{"formula": "Ti₂BC(100) surface", "sg": "P2₁/m, monoclinic", "case": "film thickness 13.1 Å", "xc": "r2SCAN+rVV10", "surface energy [J/m2]": 1.98}
{"formula": "Sc2AlN3", "sg": "C2/m", "case": "(001) surface, 5.9 Å film", "xc": "PBE", "surface energy [J/m2]": 1.84}
{"formula": "Sr₃Hg₂(100) surface", "sg": "P4/mbm, tetragonal", "case": "film thickness 13.7 Å", "xc": "r2SCAN+SOC", "remark": "doubtful: it includes the strain energy of another functional's geometry", "surface energy [J/m2]": 0.55}
{"formula": "MoNiSi(110) surface", "sg": "F4̄3m, cubic", "case": "film thickness 9.9 Å", "xc": "r2SCAN", "remark": "doubtful: it includes the strain energy of another functional's geometry", "surface energy [J/m2]": 2.03}
{"formula": "Sc₃InN₄(010) surface", "sg": "P2₁/m, monoclinic", "case": "film thickness 4.9 Å", "xc": "PET-OMat-S (machine-learned potential)", "surface energy [J/m2]": 2.41}
{"formula": "RuIrZnSn(110) surface", "sg": "P4mm, tetragonal", "case": "film thickness 6.6 Å", "xc": "PBE", "remark": "doubtful: it includes the strain energy of another functional's geometry", "surface energy [J/m2]": 1.39}
{"formula": "NbPdSi(001) surface", "sg": "Pnma, orthorhombic", "case": "film thickness 14.8 Å", "xc": "PBE", "remark": "doubtful: it includes the strain energy of another functional's geometry", "surface energy [J/m2]": 2.17}
{"formula": "LAO(100) surface", "sg": "I4/mcm, tetragonal", "case": "film thickness 10.8 Å", "xc": "PBEsol+D3", "remark": "doubtful: it includes the strain energy of another functional's geometry", "surface energy [J/m2]": 1.94}
{"formula": "In₃NPAs(100) surface", "sg": "Imm2, orthorhombic", "case": "film thickness 8.0 Å", "xc": "PBE", "remark": "doubtful: it includes the strain energy of another functional's geometry", "surface energy [J/m2]": 0.54}
{"formula": "GeSiO4", "sg": "P21", "case": "(001) surface, 21.4 Å film", "xc": "PBE+D3(BJ)", "remark": "doubtful: it includes the strain energy of another functional's geometry", "surface energy [J/m2]": 1.55}
{"formula": "Al₂CTe(112̄0) surface", "sg": "R3m, rhombohedral", "case": "film thickness 7.3 Å", "xc": "PBE", "surface energy [J/m2]": 0.46}
{"formula": "HZO(001) surface", "sg": "P2₁, monoclinic", "case": "film thickness 15.9 Å", "xc": "PBE", "remark": "doubtful: the cells may differ in a second way, such as a distortion that only some of them made, so their differences needn't come from the stated change", "surface energy [J/m2]": 2.25}